Computed values

PBEsol on HSE06 geometries run on beta-gallium(III) oxide, Zr at the Ga position paired with Li at the Ga position, charge 0, spin 1/2, on the Ga site with 4 O at a mean 1.84 Å and the Ga site with 6 O at a mean 2.00 Å, about C1 symmetry, nucleus: Ga with 4 O at 1.83 to 1.86 Å, 3.28 Å from the atom with the most spin finished: net spin on the atom (in its Voronoi cell) = -0.001 electrons
optB88-vdW//rev-vdW-DF2 run on CCCHCO* dissociation to CCHCC* + O* at the (100) surface of iridium (remark: not checked against measurements) finished: reaction energy (each species adsorbed separately) = 0.28 eV
RPBE//r2SCAN+rVV10 run on α-AlF3(01-12) at its fivefold site, reaction Al* + 3 F* + 3 CH3SH(g) → Al vacancy + Al(SCH3)3(g) + 3 HF(g) at a top Al atom (originally bonded to 5 F), 1.92 nm² cell (remark: r2SCAN+rVV10 missed its lab check on which materials etch) finished: overall reaction energy per atom removed = 5.46 eV
r2SCAN+rVV10 run on Si(100)-2×1 slab with the dangling bond of every dimer atom saturated by one H, reaction Si-H* + TaCl5 → Si-Cl* + TaHCl4 (ligand's swap with surface hydrogen), slab area 1.18 nm² per cell finished: length of the new Si-Cl bond in the product = 2.08 Å
PBEsol on HSE06 geometries run on monoclinic hafnia (P2₁/c, #14), Li at an interstitial site paired with Ca at the Hf position, charge 0, spin 1/2, about C1 symmetry, nucleus: Hf with 7 O at 2.04 to 2.24 Å, 3.43 Å from the atom with the most spin (remark: this charge is never the stable one) finished: net spin on the atom (in its Voronoi cell) = -0.003 electrons
rev-vdW-DF2 run on alpha-cristobalite SiO₂ (101) surface carrying 4.9 × 10¹⁴ single silanols/cm², band of the O-H stretch of OH bonded to Hf (the 2nd highest in wavenumber of 3 such; one mode per cell) at the reacting site before the step Hf-O-H* + SiMe3(NMe2) → Hf-O-SiMe3* + HNMe2 (earlier: HfCl4 binds at O-H and loses Cl as HCl, then H2O replaces the grafted group's Cl with OH, releasing HCl (three times)), supercell cross-section 1.6 nm² (remark: not checked against measurements) finished: infrared intensity (per cell, field normal to the surface) = 0.7 km/mol
RPBE on rescaled PBEsol geometries run on Pt (Fm-3m), A step (close-packed, with a square microfacet) on the (111) surface, unreconstructed, one layer high, from the vicinal (223) surface with terraces 11.2 Å wide (remark: the same calculation in r2SCAN+rVV10 missed its lab check) finished: step formation energy per period = 262 meV, step formation energy per length = 92.7 meV/Å
r2SCAN+rVV10 run on amorphous Hf2Si2O5N2, one N2 molecule, at one cell's lowest site, centred 2.39 Å from the nearest atom of the undisturbed glass, closest contact N to Hf 2.45 Å, at rest (remark: a learned potential made the glass) finished: Bader charge of the molecule = -0.08 e, bond length in the molecule = 1.113 Å, largest displacement of an atom of the glass = 0.28 Å, strain energy of the glass = 0.22 eV
DD-PBE0 on HSE06 geometries run on 4H-SiC (P63mc), interstitial Rh, 4H polytype, charge +1, spin 1, about C3v symmetry, nucleus: Si with 4 C at 1.79 to 2.04 Å and 1 Rh at 2.17 Å, 2.17 Å from the atom with the most spin, mean of 3 alike (remark: the ground state is unsure) finished: net spin on the atom (in its Voronoi cell) = 0.041 electrons
r2SCAN+rVV10 run on a free-standing (-111) film of 6 cation layers cut from monoclinic (P21/c) ZrO2, bare, doped with 2 In for Zr and 1 O vacancy per 44 Å² cell, dopants in the outermost cation layer (remark: not checked against measurements) finished: solution energy (taking up bixbyite In2O3 and giving off monoclinic ZrO2) = 0.181 eV per In, change on doping in the vacuum-level step (face near the dopants minus far face) = -0.49 eV
r2SCAN ΔSCF run on amorphous In-Ga-Zn oxide (In:Ga:Zn = 2:1:3), O atom (of a hydroxyl; neighbours Zn at 1.93 Å (which has 4 O), Zn at 2.08 Å (5 O), Zn at 2.14 Å (5 O); H at 0.976 Å; 0.98 Å from the defect) at interstitial H (charge -1; as a hydroxyl; nearest metals Zn at 2.3 Å, Zn at 2.4 Å, Zn at 2.5 Å, Zn at 2.6 Å and In at 2.8 Å) (remark: a learned potential made the glass; metals trap two of the electrons, and in HSE06 such forms are almost never as stable as charge +1; includes a lasting rearrangement of the glass; without the cell's charged background, about 0.2 eV higher per unit of positive charge) finished: core-level O 1s binding-energy shift (relative to its element's mean in the defect-free film) = 1.17 eV
HSE06 run on interstitial-type H defect near the interface of an orthorhombic Hf₀.₅Zr₀.₅O₂(100) layer on non-crystalline Al₂O₃, 0.9 Å into the orthorhombic Hf0.5Zr0.5O2 from interface 2, bonded to 1 O at charge +1, bonded to 1 Al + 1 Hf + 1 Zr at charge -1 (remark: one site in one model; this method missed its lab check; includes rebonding) finished: mass-weighted displacement ΔQ between the charge states (+1/-1) = 11.2 amu^½ Å
r2SCAN run on amorphous Ga-Zn oxide (Ga:Zn = 1:2), Zn atom (bonded to 4 O; to 5 O without the defect; 2.33 Å from the defect) at an O vacancy holding one H (charge +1; as H on metal; the missing O was bonded to 1 Ga and 3 Zn; nearest metals Ga at 1.7 Å, Zn at 2.2 Å, Zn at 2.3 Å, Zn at 2.6 Å and Zn at 3.4 Å) (remark: such values missed their lab check; a learned potential made the glass) finished: quadrupole coupling C_Q of ⁶⁷Zn = -25.9 MHz, field-gradient asymmetry η = 0.79
HSE06+D3(BJ)//r2SCAN+rVV10 run on adsorbed manganese cluster of 2 atoms on clean GaN(10-10), minimum-energy configuration found, non-reacted with the surface (remark: the same calculation in r2SCAN+rVV10 missed its lab check; the intact adatom is only metastable) finished: binding energy per atom against isolated adatoms (positive if bound) = -0.01 eV, energy to detach one atom as an isolated adatom = -0.02 eV
rev-vdW-DF2//r2SCAN+rVV10 run on InMe3 adsorbed on bare rutile GeO2(110), coverage 0.93 per nm², reacted: split into InC2H6 (on O) and CH3 (on Ge), 1 In-C bond opened (remark: not checked against measurements; depends on the slab's thickness) finished: reactive adsorption energy from the gas (negative if exothermic) = -2.84 eV
ωB97X-D3(BJ) run on prereaction complex for gas-phase formation of SiF₃N(CH₃)₂ and HF from SiF₄ and HN(CH₃)₂ by protonolysis, multiplicity = 1 finished: entropy at 298 K and 1 bar relative to the separated reactants = -161.7 J/(mol K), total Hirshfeld charge on the first reactant's atoms = -0.31 e
r2SCAN+rVV10 run on free-standing (10-10) film of 4 cation layers cut from hexagonal (P-3m1) La₂O₃, 2×1 slab supercell, top and bottom each binding 2 H₂O per 48 Å² cell, (hkl) in the 3.9 × 3.9 × 6.1 Å setting (remark: not checked against measurements; sensitive to the arrangement of H) finished: mean bond length of O bound to 4 cations (at the face with the lower vacuum level) = 2.38 Å, mean Bader charge of O bound to 4 cations (at the face with the lower vacuum level) = -1.36 e, mean bond length of O bound to 5 cations (at the face with the lower vacuum level) = 2.61 Å, mean Bader charge of O bound to 5 cations (at the face with the lower vacuum level) = -1.40 e, mean bond length of OH bound to 2 cations (at the face with the lower vacuum level) = 2.44 Å, mean Bader charge of OH bound to 2 cations (at the face with the lower vacuum level) = -0.75 e
ωB97X-D3(BJ) run on gaseous GaMe2(iPr-amd)⁻, doublet, anion of: (N,N'-diisopropylacetamidinato)dimethylgallium (remark: the ion is at best metastable) finished: zero-point energy = 8.500 eV
PBEsol at r2SCAN's lattice run on cubic BAs (F-43m), C on As's site, charge -1, Td symmetry, local vibrational mode: the 3rd highest of 4, mostly of atoms other than the defect's C, degenerate, in a phonon gap (remark: its lab check passed, but had no case like this) finished: harmonic wavenumber (64-site cell, one k-point) = 561 cm-1
RPBE//rev-vdW-DF2 run on surface reaction CH₂CHCHCH₂* + O* ⟶ CH₂CHCHCH* + OH* on the Rh(100) slab finished: activation barrier from the separately adsorbed reactants = 1.23 eV
HSE06 run on 2H-aluminum nitride, Li at the Al position, charge 0, spin 1, about Cs symmetry, nucleus: Al with 4 N at 1.87 to 1.91 Å, 1.89 Å from the atom with the most spin, mean of 2 alike (remark: the isotropic part lacks core polarization) finished: isotropic ²⁷Al hyperfine coupling a = -13.1 MHz, axial ²⁷Al hyperfine coupling b (A∥ = a + 2b) = 0.53 MHz
RPBE//rev-vdW-DF2 run on RuH(PF₃)₃* dissociation into RuH(PF₃)₂* and PF₃* on the Al/Ru-terminated RuAl(110) surface (remark: an earlier saddle may be higher) finished: activation barrier from the adsorbed reactant = 0.26 eV
r2SCAN run on a-In–Ga–Zn–O with cation ratio In:Ga:Zn = 3:1:1, O atom (bonded to 4 In; 2.78 Å from the defect) at an O vacancy with one H 2.1 Å away (charge -1; as H on metal; the missing O was bonded to 1 In and 3 Zn; the metals nearest to the vacant site are Zn at 1.6 Å, Zn at 1.9 Å, In at 2.0 Å, Zn at 2.7 Å and Zn at 3.3 Å) (remark: not checked against measurements; a learned potential made the glass; it may ionize in a larger cell; metals trap two of the electrons, and in HSE06 such forms are almost never as stable as charge +1; without the cell's charged background, about 0.2 eV higher per unit of positive charge; with the core hole its sign may differ) finished: initial-state O 1s binding-energy shift (relative to its element's mean in the defect-free film) = 0.20 eV, initial-state O 1s binding-energy shift (relative to the same atom without the defect) = -0.15 eV
G0W0@ωB97X-D3(BJ)//ωB97X-D3(BJ) run on gaseous Si(NH2)(OMe)3, name: aminotrimethoxysilane (remark: not checked against measurements) finished: binding energy of occupied level 16 (counted from the highest, with levels of like energy grouped) = 22.5 eV, binding energy of occupied level 17 (counted from the highest, with levels of like energy grouped) = 26.9 eV, binding energy of occupied level 18 (counted from the highest, with levels of like energy grouped) = 30.8 eV, binding energy of occupied level 19 (counted from the highest, with levels of like energy grouped) = 31.7 eV